According to PBEsol ΔSCF on HSE06 geometries, a Si atom (bonded to 4 O at 1.58 to 1.74 Å; 2.3 Å from the defect's centre; 2.4 Å into the amorphous SiO2 from the interface) at interstitial H (charge +1; 1.3 Å into the amorphous SiO2 from the interface) in a stack of SiO2/Si(110) (remark: atoms' shifts narrowly missed their lab check; one small model of the interface; the frozen core made Si's shifts 12% too large in test molecules; includes this model's interface dipole) has a core-level Si 2p binding-energy shift (relative to the mean line inside the Si without the defect) of 4.43 eV, an initial-state part of the Si 2p shift (relative to the mean line inside the Si without the defect) of 2.47 eV and a final-state (screening) part of the Si 2p shift (relative to the mean line inside the Si without the defect) of 1.96 eV.